First-principles data

SrLaF5 (P4/mmm) was studied in SevenNet-0+D3(BJ) (machine-learned potential), where its energy of formation equals -4.0 eV per atom.
Within PBEsol, Nb3B4 (Immm) ((100)-plane biaxial strain: +1%) is found to have a density of states within about 0.2 eV of the Fermi level of 0.295 states/eV per atom, an energy relative to the unstrained cell of 3.830 meV/atom and a mean in-plane stress, positive in tension of 5.995 GPa.
Within PET-OMat-S (machine-learned potential), LaV2B2 (I4/mmm) is found to have a lowest optical phonon at the zone centre (negative if imaginary) of 111.6 cm⁻¹.
TaVSi (P4/nmm) was studied in MS-B86bl, where its energy of formation equals -0.6 eV per atom.
Ti3MoSi4C8 (R3m) (1.5 GPa) was studied in r2SCAN, where its density of states within about 0.4 eV of the Fermi level equals 0.218 states/eV per atom.
Within LDA, Nb2Co4Pt3 (P-3m1) (remark: doubtful) is found to have an energy of formation of -0.2 eV per atom.
Ba3ZnO4 (Amm2) was studied in MACE-MPA-0 (machine-learned potential) (remark: without LO-TO splitting), where its top optical phonon equals 443 cm⁻¹.
Within HSEsol, PbMgS2 (Pmmn) is found to have a computed smallest direct gap of 2.403 eV.